## gaseous Ni(iPr-dad)2, iPr-dad: 1,4-diisopropyl-1,4-diazabutadiene
ωB97M(2)//PBE0-D3(BJ) results
energy of the quintet relative to the broken-symmetry singlet: 74.4 kJ/mol